Sc2ZrPd5 (space group Pbam)
functional: r²SCAN
resistivity times mean free path along worst axis: 20.2 ×10⁻¹⁶ Ω m²

TiPd5Au6 (space group Cmmm)
functional: r²SCAN
resistivity times mean free path along worst axis: 22.4 ×10⁻¹⁶ Ω m²

Y4Mg (space group I4/mmm)
functional: r²SCAN
resistivity times mean free path along worst axis: 76.9 ×10⁻¹⁶ Ω m²
spin polarisation of current: 8 %

LaRhAuSi2 (space group I-4m2)
functional: r²SCAN
resistivity times mean free path along worst axis: 14.3 ×10⁻¹⁶ Ω m²

RhCuZn3 (space group Cmcm)
functional: r²SCAN
resistivity times mean free path along worst axis: 14.7 ×10⁻¹⁶ Ω m²

Sr2MgCu3Sn4 (space group P-4m2)
functional: r²SCAN
resistivity times mean free path along worst axis: 30.5 ×10⁻¹⁶ Ω m²

La4GaGe3 (space group Pmm2)
functional: r²SCAN
resistivity times mean free path along worst axis: 267 ×10⁻¹⁶ Ω m²

Pd<sub>2</sub>Al<sub>5</sub> (space group C2/c)
functional: r²SCAN
resistivity times mean free path along worst axis: 27.7 ×10⁻¹⁶ Ω m²

CrRuRh<sub>4</sub> (space group C2/m)
functional: r²SCAN
resistivity times mean free path along worst axis: 7.86 ×10⁻¹⁶ Ω m²
spin polarisation of current: 44 %

SrPtN (space group P4/mmm)
functional: r²SCAN
resistivity times mean free path along worst axis: 109 ×10⁻¹⁶ Ω m²

Sc<sub>2</sub>MgPd<sub>5</sub> (space group Pbam)
functional: r²SCAN
resistivity times mean free path along worst axis: 61.0 ×10⁻¹⁶ Ω m²

CaYPd<sub>2</sub>P<sub>2</sub> (space group P-3m1)
functional: r²SCAN
resistivity times mean free path along worst axis: 964 ×10⁻¹⁶ Ω m²

IrPt<sub>2</sub>Cu (space group R-3m)
functional: r²SCAN
resistivity times mean free path along worst axis: 14.4 ×10⁻¹⁶ Ω m²

Sr3YSn6 (space group R-3c)
functional: r²SCAN
resistivity times mean free path along worst axis: 47.9 ×10⁻¹⁶ Ω m²

Zr<sub>2</sub>AgC (space group R-3m)
functional: r²SCAN
resistivity times mean free path along worst axis: 29.5 ×10⁻¹⁶ Ω m²
spin polarisation of current: -25 %

Sr<sub>2</sub>CaPd<sub>3</sub>As<sub>4</sub> (space group P-4m2)
functional: r²SCAN
resistivity times mean free path along worst axis: 71.5 ×10⁻¹⁶ Ω m²

CaPtAg (space group Imma)
functional: r²SCAN
resistivity times mean free path along worst axis: 20.0 ×10⁻¹⁶ Ω m²

ThPb (space group I4<sub>1</sub>/amd)
functional: r²SCAN
resistivity times mean free path along worst axis: 13.8 ×10⁻¹⁶ Ω m²

V<sub>12</sub>Zn<sub>3</sub>Al (space group Pmmm)
functional: r²SCAN
resistivity times mean free path along worst axis: 25.6 ×10⁻¹⁶ Ω m²

Ta<sub>3</sub>SnB<sub>2</sub> (space group P6<sub>3</sub>/mmc)
functional: r²SCAN
resistivity times mean free path along worst axis: 30.0 ×10⁻¹⁶ Ω m²

LiAg2F4 (space group Fddd)
functional: r²SCAN
resistivity times mean free path along worst axis: 588 ×10⁻¹⁶ Ω m²
spin polarisation of current: -100 %

Ba<sub>2</sub>MgZn<sub>4</sub>Al<sub>3</sub> (space group P-4m2)
functional: r²SCAN
resistivity times mean free path along worst axis: 20.7 ×10⁻¹⁶ Ω m²
spin polarisation of current: 8 %

K<sub>3</sub>MnRe<sub>2</sub>O<sub>9</sub> (space group P-3m1)
functional: r2SCAN+U
resistivity times mean free path along worst axis: 66.5 ×10⁻¹⁶ Ω m²
spin polarisation of current: -100 %

YbMn<sub>2</sub>As<sub>2</sub> (space group P-3m1)
functional: r²SCAN
resistivity times mean free path along worst axis: 290 ×10⁻¹⁶ Ω m²